With r2SCAN+rVV10, we obtain for an isolated Cu adatom at an Ta-alloyed close-packed step edge on Cu(100) (Ta in alternate edge sites) (remark: the slab's magnetism may be an artefact; the added element's arrangement is assumed) a ΔE(terrace → step foot) of -0.513 eV.
With ωB97M-V/SMD//B3LYP-D4, we obtain for the second transition state for Si–N bond cleavage in Si(NH2)3-NHCH3 (SiCN cluster model) by HF in aqueous solution (3 further explicit waters, etchant at 1 mol/L, associative path; at this point: Si-N breaks) a Si-N WBO (bond to leaving group) of 0.09, a q_IAO(central Si) of 1.83 e and an intrinsic atomic orbital (IAO) charge of the departing nitrogen of -0.68 e.
With RPBE//rev-vdW-DF2, we obtain for the reaction CH3OH* → CH3* + OH* on Rh(111) precovered with 9.9 CO per nm² (1.01 nm² cell) (remark: the barrier may be too high, as the path starts above the reactants' lowest state; the reactant is unbound in this method, so this means little) a barrier height from the adsorbed reactant to the transition state of 2.33 eV.
With ωB97X-D3(BJ), we obtain for gaseous AlBr3(NHMe2)⁻ (doublet, anion of: tribromo(dimethylamine)aluminium) a Hirshfeld charge on Al of 0.12 e, a lowest Hirshfeld partial charge on any Br atom of -0.44 e, a highest Hirshfeld charge on any Br atom of -0.35 e, a Hirshfeld charge on the dimethylamine ligand of 0.07 e, a Hirshfeld Nα − Nβ for the Al atom of 0.62 and a lowest integrated spin density on a single Br atom (Hirshfeld partitioning) of 0.06.
Calculations on the reaction N-H* + MoO2Cl2 → N-MoO2Cl* + HCl at a full inhibitor layer of benzotriazole (bound by benzotriazole + NH2* → C6H4N3* + NH3; 3.4 per nm²) on amorphous Si3N4 surface with 4.3 NH2 nm⁻² and 4.3 NH nm⁻² (1.16 nm² slab cell, gas phase at 10 Pa) with transition-state theory on ωB97M-V//r2SCAN+rVV10 (remark: not checked against measurements; a higher saddle may lie on the way; an unconfirmed saddle; its edge-sharing tetrahedra may be unusually reactive; one patch of a glass that a learned potential made; other bonds change too; the by-product is still bonded; the slab has a lower form; with estimated vibrations) yield a log₁₀ of the net reaction rate per surface site (s⁻¹) at 250 °C, side reactions ignored of -10.7, a log₁₀ of the net reaction rate per surface site (s⁻¹) at 400 °C, side reactions ignored of -8.4 and a log₁₀ of the net reaction rate per surface site (s⁻¹) at 550 °C, side reactions ignored of -7.0.
Calculations on (10-13)/(10-13) symmetric tilt interface with common [1-210] axis between two grains of hcp Zr with RPBE (remark: not checked against measurements; the work of separation may be too high) yield a work of separation, W_sep of 2.99 J/m².
Calculations on Hf on W's site beside an adatom of H in free-standing monolayer 2H-WS2 with DFT-HSE06 (remark: depends on the cell's size; the same atoms are lower as another defect; such values missed their lab check) yield a (+/0) defect level above the top of the valence band of -0.15 eV, a donor ionization energy (+/0) of 2.51 eV and an ε(+1/0) − E_vac of -6.26 eV.
With RPBE//rev-vdW-DF2, we obtain for the reaction SiClI3* → SiI3* + Cl* on Si-terminated tetragonal WSi2(112) (remark: an adsorbate has partly split; the reactant is unbound in this method, so this means little) a barrier height from the adsorbed reactant to the transition state of 0.38 eV.
Calculations on a bilayer of WSSe (S-W-Se from the bottom) on MoSSe (Se-Mo-S from the bottom) in AbA BcB stacking (sites lettered from the bottom, anions in capitals, strained to a common lattice) with DFT (LDA) (remark: not checked against measurements) yield an interlayer distance between facing atomic planes of 2.871 Å, a potential step (top vacuum minus bottom vacuum) of -71.7 mV, a rigid-layer shear mode frequency of 20.6 1/cm and an out-of-plane rigid-layer mode frequency of 31.6 1/cm.
Calculations on the gas-phase dissociative ionization e⁻ + Mg(iPr)Cl → MgCl + iPr⁺ + 2 e⁻ with B2GP-PLYP-D3(BJ)//ωB97X-D3(BJ) (remark: not checked against measurements) yield a thermochemical reaction threshold ΔE(0 K) of 9.45 eV.
Calculations on the reaction Hf(NMe2)4 → Hf(NMe2)3* + NMe2* (Hf(NMe2)4 = tetrakis(dimethylamido)hafnium) at a full inhibitor layer of ethanol (bound by EtOH + OH* → C2H5O* + H2O; 3.4 per nm²), less one molecule per cell, on a-MoO3 with 4.1 OH/nm² (Mo native oxide model) (1.46 nm² slab cell, gas phase at 10 Pa) with transition-state theory on r2SCAN+rVV10 (remark: not checked against measurements; a structure isn't fully relaxed; from a constrained structure, not a true saddle; one patch of a glass that a learned potential made; with estimated vibrations) yield a log10 of the attempt frequency for reaction from the adsorbed state in s⁻¹ at 250 °C of 11.2 and a log10 k_fwd (k_fwd in s⁻¹, adsorbed reactant) at 250 °C of 5.7.
With r2SCAN+rVV10//rev-vdW-DF2, we obtain for solid Ta(dmamp)2(NtBu)Cl (crystal of discrete molecules packed in P21/c, 4 f.u. in the primitive cell) (remark: the same calculation in rev-vdW-DF2 missed its lab check on differences between like compounds) a ΔE_sub (static, no vibrations) of 129.1 kJ/mol and a sublimation enthalpy at 298 K, estimated as the static lattice energy magnitude minus 2RT of 124.2 kJ/mol.
Calculations on one H2 molecule in OSG (SiCOH) with one methyl group per three Si atoms (modeled as Si30C10O55H30) with r2SCAN on r2SCAN+rVV10 geometries (remark: not checked against measurements; the glass is a bond-switching model; in some cells the gas only turns or shifts at the saddle, or the top is approximate, as no saddle converged) yield a median permeation barrier over 5 cells (highest point on the lowest-barrier path through the glass, relative to the free gas) of 0.24 eV and an activation energy for diffusion, from the most stable site to the top of the easiest path through the glass (median of 5 cells) of 0.27 eV.
Calculations on amorphous W39Si23N38 with one added Ru atom (inserted into the largest voids, then relaxed, average over sites) with PBEsol on r2SCAN geometries (remark: the same calculation in r2SCAN missed its lab check; a learned potential made the glass; the electronic state varies in some hops; the glass settled further at some sites; single hops understate the barrier to diffusion) yield a lowest barrier for a single hop of 1.90 eV and an E_sol(TS) of the lowest-barrier hop, ref. bulk Ru of 1.98 eV.
Calculations on perovskite BaSnO3 ((110) film at 0% biaxial strain, space group Pm-3m) with r2SCAN+rVV10 (remark: not checked against measurements) yield a mean bond distance around Ba of 2.914 Å, a shortest Ba–ligand distance of 2.914 Å, an effective coordination number of Ba of 12.0, a maximum Ba displacement from the ideal position of 0.00 Å, a mean bond distance around Sn of 2.060 Å and a shortest Sn–ligand distance of 2.060 Å.
Calculations on Si replacing F (SiF) in trigonal YOF with DFT-HSE06 (remark: this charge state isn't settled) yield a nearest-neighbour distance dNN of Si (neighbour: Y), charge -4 of 2.50 Å and a Si displacement from the ideal lattice site, charge state -4 of 0.85 Å.
Calculations on an isolated Nb⁰–Lu⁰ atom pair (lowest electronic state found, unrestricted calculation) with scalar-relativistic CCSD(T) (remark: unlike r2SCAN's) yield a net number of unpaired electrons at 1.4 Å of 2, a net number of unpaired electrons at 1.5 Å of 2 and a net number of unpaired electrons at 1.6 Å of 2.
With RPBE//rev-vdW-DF2, we obtain for CH3I on the mixed cobalt/silicon-terminated CoSi (100) surface (remark: the same calculation in rev-vdW-DF2 missed its lab check on binding energies) a Gibbs free energy change on adsorption (harmonic) at 200 °C and 10 Pa of 0.77 eV, a Gibbs free energy change on adsorption (harmonic) at 300 °C and 10 Pa of 0.99 eV and a Gibbs free energy change on adsorption (harmonic) at 400 °C and 10 Pa of 1.21 eV.
With DD-PBE0 on HSE06 geometries, we obtain for an O monovacancy neighboring an O monovacancy (VO–VO) in α-Al2O3 (charge -1, spin 1/2, about Ci symmetry, nucleus: Al with 5 O at 1.88 to 2.01 Å, 2.82 Å from the atom with the most spin, mean of 2 alike) (remark: the isotropic part lacks core polarization) an a_iso(²⁷Al) of 450 MHz and a ²⁷Al anisotropic hyperfine constant b (A∥ = a + 2b) of 14.7 MHz.
Calculations on vacancy-compensated Be-doped ZrO2 in the antipolar Pbca structure, 9.38% Be on cation sites, 4.69% V_O on O sites (zero stress, one Zr29Be3O61 special quasirandom structure (SQS)) with HSE06 on r2SCAN+rVV10 geometries (remark: not checked against measurements; a more distorted form of the stress-free polar phase is lower) yield a total energy relative to the ferroelectric orthorhombic phase (Pca21) of -21.9 meV per formula unit.
With rev-vdW-DF2, we obtain for the elementary step Al(CH3)3* + ScI3* → Al(CH3)3I* + ScI2* on Al/Sc-terminated Al3Sc(111) (remark: this method puts whole depositions too far uphill; an adsorbate has partly split) an energy of reaction with all species adsorbed separately of 1.01 eV.
Calculations on the reaction SiH3(NiPr2) → C6H16NSi* + H* (by C-H scission; SiH3(NiPr2) = (diisopropylamino)silane) on pristine Mo(110) (1.12 nm² slab cell, gas phase at 10 Pa) with transition-state theory on optB88-vdW//r2SCAN+rVV10 (remark: r2SCAN+rVV10 missed its lab check on sticking probabilities; with estimated vibrations) yield a log10 k_fwd (k_fwd in s⁻¹, adsorbed reactant) at 250 °C of 5.7.
With PBE0-D3(BJ), we obtain for gaseous AlF3(NH2Me) a central-atom-to-ligand Al-F distance of 1.657 Å, a central-atom-to-ligand Al-N distance of 1.981 Å, a partial charge on the central Al from IAO population analysis of 1.63 e and a QTAIM charge on the central Al of 2.56 e.
With r2SCAN+rVV10, we obtain for the band of the bend of OH bonded to Si (mixed with the motion of the slab's own bonds; 10 modes per cell) on α-quartz SiO2(10-10) with 7.6 vicinal silanols per nm² (1.3 nm² surface cell) (remark: not checked against measurements) an absolute IR intensity A per cell (E-field perpendicular to the surface) of 490 km/mol.